MgRh<sub>2</sub>Ga in Fm-3m, lattice fixed to that of MgRh<sub>2</sub>Si
functional: LDA
density of states N(E) averaged over approximately E<sub>F</sub> ± 0.2 eV: 0.268 states/eV per atom
average Fermi velocity: 8.238 10⁵ m/s

NbZn<sub>6</sub>Sn in P4/mmm
functional: HSE06
density of states N(E) averaged over approximately E<sub>F</sub> ± 0.2 eV: 0.321 states/eV per atom

PtSe<sub>2</sub> in R-3m, at a pressure of 2 GPa
functional: rVV10
density of states N(E) averaged over approximately E<sub>F</sub> ± 0.2 eV: 0.134 states/eV per atom

ZnPtSn in F-43m
functional: PBEsol
density of states N(E) averaged over approximately E<sub>F</sub> ± 0.2 eV: 0.378 states/eV per atom
average Fermi velocity: 10.93 10⁵ m/s
G<sub>VRH</sub>: 23.65 GPa
VRH Young's modulus: 66.64 GPa
elastic modulus C<sub>11</sub>: 145.5 GPa
elastic modulus C<sub>12</sub>: 109.9 GPa